Computed values

| compound | symmetry | expt. | theory | remark | E_f [eV per atom] |
|---|---|---|---|---|---|
| La3RhPd2Ga3 intermetallic | P-62m, #189 | - | DFT (PBEsol) | - | -0.8 |
| silver aluminum sulfide AgAlS2 | Pna21, #33 | - | hybrid DFT (HSE06) | - | -0.9 |
| Hf3ZrBi2P2 | P3m1 | - | DFT (r2SCAN) | - | -1.0 |
| Ir7Sn intermetallic | Fm-3m, #225 | - | DFT (PBEsol) | - | 0.0 |
| indium rhodium cobalt carbide InRhCo2C | P4/mmm, #123 | - | DFT (PBEsol) | - | -0.1 |
| Ge2H6O2Te | Cmcm | - | rVV10 | - | 0.0 |
| sodium iron phosphide NaFeP | P4/nmm, #129 | - | vdW-DF-cx | - | -0.5 |
| Cd3Zn3SSe5 | P3m1, #156 | - | DFT (PBEsol) | - | -0.6 |
| Te2O2SeS | Pm, #6 | - | DFT-LDA | doubtful: it includes the strain energy of another functional's geometry | -0.6 |
| CuGa2SbS2 | I-4m2, #119 | - | PET-MAD-S 1.6 (machine-learned potential) | - | -0.5 |
| Bi2GeTe4 | I-4m2, #119 | Bi2GeTe4 (R-3m): formation enthalpy = -114 kJ/mol, or -0.169 eV/atom | DFT (PBEsol) | - | 0.0 |
| Ag2HgSiS2Se2 | C2 | - | DFT (PBEsol) | - | -0.3 |
| silver cadmium aluminum telluride AgCd2AlTe4 | I-42m, #121 | - | PET-MAD-S 1.6+D3(BJ) (machine-learned potential) | - | -0.5 |
| C34H54Te2 | P-1 | - | DFT-LDA | doubtful: it includes the strain energy of another functional's geometry | -0.2 |
| strontium indium aluminum fluoride SrInAlF6 | P312, #149 | - | PET-MAD-S 1.6 (machine-learned potential) | - | -3.5 |
| Pt4GeTe5 | R-3m, #166 | - | DFT (PBEsol) | - | -0.2 |